DFT results

When a substitutional O on the site of a threefold N with two Ga and one Al neighbours, near the Si₃N₄/polar Al₀.₂₅Ga₀.₇₅N interface (1.0 Å into the Al0.25Ga0.75N from interface 2, the N face, (000-1), of Al0.25Ga0.75N against Si3N4) is calculated with HISS (remark: one site in one model; shallow levels aren't counted), the stable charge state for EF from EV to EC in Al₀.₂₅Ga₀.₇₅N is 0.00 e.